{"compound": "PNO", "space_group": "Cc, no. 9", "system": "under biaxial strain of +1% in the (001) plane", "method": "DSH", "calculated minimum direct band gap [eV]": 9.041}
{"compound": "KHBr2", "space_group": "R-3m", "method": "TPSSh", "calculated minimum direct band gap [eV]": 5.622}
{"compound": "LiAuH2", "space_group": "R-3m", "system": "-1% uniaxial strain along [11-20]", "method": "DFT-HSE06", "calculated minimum direct band gap [eV]": 1.179, "strain energy Es [meV/atom]": 0.159, "uniaxial tensile stress (negative in compression) [GPa]": -0.469}
{"compound": "Rb2NaAlCl6", "space_group": "Fm-3m", "method": "HSEsol", "calculated minimum direct band gap [eV]": 5.518, "median photon energy of the optical transitions [eV]": 11.40}
{"compound": "rock-salt magnesium selenide", "space_group": "Fm3̄m, no. 225", "system": "[001] axis strained uniaxially by -1.2%", "method": "DD-r2SCANH", "calculated minimum direct band gap [eV]": 4.262, "lab value": "unstrained MgSe (zincblende, F-43m): band gap = 4.0 eV"}
{"compound": "ZrSi (zirconium monosilicide)", "space_group": "F4̄3m, no. 216", "method": "DFT-HSE06", "calculated minimum direct band gap [eV]": 0.447}
{"compound": "Sn₂Ge₃SeTe₄", "space_group": "R3m, no. 160", "system": "under biaxial strain of -0.8% in the (112̄0) plane", "method": "TM", "calculated minimum direct band gap [eV]": 0.438}
{"compound": "KLiZnO₂", "space_group": "P3m1, no. 156", "method": "DFT-HSE06", "calculated minimum direct band gap [eV]": 3.356}